cyclo[C(CH2CH3)CHCH(O)CHCH]* → cyclo[C(CHCH3)CHCH(O)CHCH]* + H* on Ru(10-11) / r²SCAN+rVV10//rev-vdW-DF2 (remark: not checked against measurements) / reaction energy (each species adsorbed separately): -0.75 eV
the reaction CH3CH2CH* → CH3CH2C* + H* on Al-terminated γ-TiAl(110) / rev-vdW-DF2 (remark: not checked against measurements) / reaction energy (each species adsorbed separately): -0.39 eV
amorphous MoO3, OH coverage 4.1 nm⁻² (native MoOx model), reaction O-[C3H9Si]* + Hf(NMe2)4 → O-Hf(NMe2)3* + [C3H9Si]NMe2 (Hf(NMe2)4 = tetrakis(dimethylamido)hafnium) at a full inhibitor layer of (dimethylamino)trimethylsilane (bound by SiMe3(NMe2) + H* → SiC3H9* + C2H7N; 2.7 per nm²), slab cell with a surface area of 1.46 nm² / optB88-vdW//r²SCAN+rVV10 (remark: not checked against measurements; one patch of a glass that a learned potential made) / reaction energy (from the separated reactants to the adsorbed products): -0.09 eV
bare W(110) surface, reaction NMe3 → C3H8N* + H* (by C-H scission; NMe3 = trimethylamine), slab cell with a surface area of 1.13 nm² / r²SCAN+rVV10 (remark: not checked against measurements) / reaction energy (from the separated reactants to the adsorbed products, with the surface annealed): -2.44 eV
amorphous SiO2 surface with an OH density of 4.1 nm⁻², reaction [C4H9O3P]H* + Ru(EtCp)2 → [C4H9O3P]Ru(EtCp)* + EtCpH (Ru(EtCp)2 = bis(ethylcyclopentadienyl)ruthenium) at a full inhibitor layer of butylphosphonic acid (bound by BuPO3H2 + OH* → PC4H10O3* + H2O; 3.4 per nm²), slab cell with a surface area of 1.45 nm² / HSE06-D3(BJ)//r²SCAN+rVV10 (remark: not checked against measurements; one patch of a glass that a learned potential made; the slab has a lower form) / reaction energy (from the separated reactants to the adsorbed products): 1.17 eV
elementary step MoO2Br2* + Si* → MoO2Br* + SiBr* on Mo(321) / rev-vdW-DF2 (remark: this method puts whole depositions too far uphill) / reaction energy (each species adsorbed separately): 1.58 eV
the reaction cyclo[CH(SiI3)CHCHCHCH]* → cyclo[CH(SiI2)CHCHCHCH]* + I* on Si-terminated IrSi(011) (axes b < a < c) / rev-vdW-DF2 (remark: not checked against measurements) / reaction energy (each species adsorbed separately): -2.18 eV
clean Si0.75Ge0.25(001)-(2×1) strained to Si (−1.0%), reaction B (adatom) + Si (top layer) → B (top layer) + Si (adatom) (an adatom's exchange into the top layer), lateral cell area of 2.36 nm² / RPBE//r²SCAN+rVV10 (remark: not checked against measurements; one random arrangement of the alloy) / reaction energy: -0.47 eV / reaction energy (to the product, at the best site found): -0.62 eV
amorphous Al2O3 surface with an OH density of 7.2 nm⁻², reaction PH3 → PH2* + H*, slab cell with a surface area of 1.11 nm² / rev-vdW-DF2//r²SCAN+rVV10 (remark: not checked against measurements; one patch of a glass that a learned potential made; the slab has a lower form) / reaction energy (from the separated reactants to the adsorbed products, with the surface annealed): 1.28 eV
reaction CuO(iPr-amd)* → Cu(iPr-amd)* + O* on Cu(111), iPr-amd: N,N'-diisopropylacetamidinate / r²SCAN+rVV10//rev-vdW-DF2 (remark: this method puts whole depositions too far uphill) / reaction energy (each species adsorbed separately): 0.55 eV
a-Si3N4 surface bearing 4.3 NH2 groups and 4.3 NH groups per nm², reaction [CHO2]* + Ru(EtCp)2 → EtCp* + [CHO2]Ru(EtCp) (Ru(EtCp)2 = bis(ethylcyclopentadienyl)ruthenium) at a full inhibitor layer of HCOOH (bound by HCOOH + NH2* → CHO2* + NH3; 4.3 per nm²), slab cell with a surface area of 1.16 nm² / r²SCAN+rVV10 (remark: not checked against measurements; its edge-sharing tetrahedra may be unusually reactive; one patch of a glass that a learned potential made; the slab has a lower form) / reaction energy (from the separated reactants to the adsorbed products): 2.13 eV / reaction energy (from the separated reactants to the separated products): 3.20 eV
otherwise clean Si(001)-2×1, reaction Br* + H* → HBr(g) (recombinative desorption) at neighbouring atoms of two dimers in one row (Si-Br and Ge-H), 2.36 nm² cell / r²SCAN+rVV10 (remark: not checked against measurements; a state with two lone dangling bonds may have a lower, spin-polarized form) / reaction energy (to the separated products): 2.42 eV
reaction Rh(cyclo[CH2CH2CHCHCH2CHCHCH])(acac)* → Rh(acac)* + cyclo[CH2CH2CHCHCH2CHCHCH]* on Rh(111), acac: acetylacetonate / RPBE//rev-vdW-DF2 (remark: this method puts whole depositions too far uphill) / reaction energy (each species adsorbed separately): 0.11 eV
surface reaction SiI3N(C(CH3)(NCH3))(CH3)(ads) → Me-amd(ads) + SiI3(ads) on NiSi(111) (Ni/Si termination), Me-amd: N,N'-dimethylacetamidinate / RPBE//rev-vdW-DF2 (remark: not checked against measurements; a lower, chelated state may have been missed) / reaction energy (each species adsorbed separately): -2.08 eV
bond-breaking step that turns adsorbed Rh(C2H5)F2 into adsorbed Rh(C2H5)F plus fluorine adatom on Al/Rh-terminated RhAl(110) / rev-vdW-DF2 (remark: this method puts whole depositions too far uphill) / reaction energy (each species adsorbed separately): -0.09 eV
amorphous InGaZnO4 surface with an OH density of 6.9 nm⁻², reaction O-H* + O-SiMe2(NMe2)* → (O)2SiMe2* + HNMe2 (later ligand exchange; following O-H* + SiMe2(NMe2)2 → O-SiMe2(NMe2)* + HNMe2; the grafted Si is bonded to one O of the surface), lateral cell area of 1.16 nm² / r²SCAN+rVV10 (remark: not checked against measurements; may be largely strain; one patch of a glass that a learned potential made; other bonds change too) / reaction energy (to the separated products): 1.19 eV / reaction energy (to the adsorbed products, before desorption): 0.81 eV / desorption energy of the gaseous product: 0.38 eV
hydroxylated wurtzite ZnO(0001), with 5.6 bridging OH per nm², reaction O-H* + GaMe3 → O-GaMe2* + CH4 (first ligand exchange), 1.08 nm² cell / ωB97M-V//r²SCAN+rVV10 (remark: not checked against measurements; the polar slab has an unscreened field) / reaction energy (from the separated reactants to the separated products): -1.95 eV / reaction energy (from the separated reactants to the adsorbed products, before desorption): -2.16 eV / desorption energy of the gaseous product: 0.21 eV
the reaction Ir(CH3C(O)CC(CH3)O)(C2H4)2* → Ir(C2H4)2* + CH3C(O)CC(CH3)O* on Ir(111) / optB88-vdW//rev-vdW-DF2 (remark: this method puts whole depositions too far uphill) / reaction energy (each species adsorbed separately): -0.44 eV
amorphous Ta2O5, reaction Ta-O + H2 → Ta-H + H-O of one molecule with one Ta-O bond, at one 2.05 Å bond picked as typical, with the attacked Ta bonded to 6 O, and the leaving O to 3 Ta at angles of 108° and 124° to the bond / r²SCAN on r²SCAN+rVV10 geometries (remark: the same calculation in r2SCAN+rVV10 missed its lab check on reaction energies; a learned potential made the glass; the search is unsure in glasses with a metal; reducing the cations instead may be far more favourable; the attacked bond doesn't fully break) / reaction energy (from the free gas and the empty glass, negative if favourable): 1.47 eV
Cu2O(100) with 5.6 bridging OH per nm² (a model of copper's native oxide), reaction [C6H6N]* + Hf(NMe2)4 → NMe2* + [C6H6N]Hf(NMe2)3 (Hf(NMe2)4 = tetrakis(dimethylamido)hafnium) at a full inhibitor layer of aniline (bound by aniline + OH* → C6H6N* + H2O; 4.2 per nm²), less one molecule per cell,, 1.43 nm² cell / HSE06-D3(BJ)//r²SCAN+rVV10 (remark: not checked against measurements; the separated products may be too high) / reaction energy (from the separated reactants to the separated products): 1.60 eV
the reaction TaH2(Cp)* → TaH2* + (Cp)* on N-terminated ε-TaN(10-11) / rev-vdW-DF2 (remark: this method puts whole depositions too far uphill) / reaction energy (each species adsorbed separately): 1.04 eV
phosphosilicate glass with one P to eight Si (modelled as Si32P4O74), reaction Si-O + HCl → Si-Cl + H-O of one molecule with one Si-O bond, mean over 3 typical bonds / r²SCAN on r²SCAN+rVV10 geometries (remark: the same calculation in r2SCAN+rVV10 missed its lab check on reaction energies; the glass is a bond-switching model) / reaction energy (from the free gas and the empty glass, negative if favourable): 1.00 eV
vitreous Hf2Si2O5N2, reaction Si-O + HF → Si-F + H-O of one molecule with one Si-O bond, at one 1.59 Å bond picked as typical, with the attacked Si bonded to 2 O and 2 N, and the leaving O to 1 Si and 1 Hf at an angle of 171° to the bond / r²SCAN+rVV10 (remark: this method missed its lab check on reaction energies; a learned potential made the glass; other bonds change too; the search is unsure in glasses with a metal; the attacked bond doesn't fully break) / reaction energy (from the free gas and the empty glass, negative if favourable): -0.49 eV
surface step NH* -> H* + N* on MnP-type RhSi (011), Si-terminated, in the b < a < c axis setting / r²SCAN+rVV10//rev-vdW-DF2 (remark: not checked against measurements) / reaction energy (each species adsorbed separately): 0.65 eV